Computed values

a 6-atom Mo cluster on bare Si(100), with buckled dimers (p(2×2)), unreacted with the surface by r2SCAN+rVV10 (remark: this method missed its lab check; an atom lies within the surface; may include a change of the surface itself; rests on an intact structure that is metastable against reacting with the surface; the flat form isn't level) => energy of the heaped or upright form less the flat-lying form -0.07 eV
supported Mo_5 cluster on bare GaN(10-10), not reacted with the substrate by DFT (PBEsol) (remark: the same calculation in r2SCAN+rVV10 missed its lab check) => energy of the heaped or upright form less the flat-lying form 0.65 eV
cluster of 2 W atoms on freestanding single-layer MoS2 with one S vacancy per 16 top-layer S sites, not reacted with the substrate by DFT (PBEsol) (remark: the same calculation in r2SCAN+rVV10 missed its lab check; only one of the forms has an atom in the vacancy; rests on an intact structure that is metastable against reacting with the surface; the flat form isn't level) => energy of the heaped or upright form less the flat-lying form 3.89 eV
a 4-atom Cu cluster on α-cristobalite SiO2(101) with 4.9 Si-CH3 per nm², unreacted with the surface by DFT (PBEsol) (remark: the same calculation in r2SCAN+rVV10 missed its lab check; the flat form isn't level) => energy of the heaped or upright form less the flat-lying form -0.07 eV